Computed values

Formula	Symmetry	Case	Method	Remark	Near-Fermi-level density of states (DOS, window half-width ≈ 0.4 eV) [states/eV per atom]
Mg₂Ga intermetallic	P6₃/mmc	substitutional Li on the Mg site, sublattice concentration 1/36	DFT-PBEsol	-	0.406
Ta2Se	P4/nmm	Sb substituting for Ta (13-fold site), 12.5% Sb	r²SCAN+D3(BJ)	doubtful: the average over energy may be far from the value at the Fermi level itself, and can even change the other way	0.486
TiCr₂ intermetallic	Fd3̄m	substitutional Y on the Ti site, sublattice concentration 1/8	DFT-r2SCAN	-	0.737
Cs₂HgF₅ (cesium mercury fluoride)	P4/mmm	neutral F vacancy defect (6-fold site), 32 atoms per supercell	DFT-HSE06	-	0.357
Ti₅Nb₄ intermetallic	Fmmm	-	DFT-HSE06	-	1.151
MoNbAs3	C2/m	P substituting for As (next to 3 Mo and 1 Nb), 1 in 18	DFT-PBEsol	-	0.458
WCrMn4	F-43m	Ni substituting for Cr, 1 in 4	DFT-r2SCAN	-	1.172
Ba₂Sr₂Ca₃ intermetallic	R3̄m	neutral antisite Sr on the Ca sublattice (next to 2 Ba and 6 Sr), 28 atoms per supercell	DFT-HSE06	-	1.201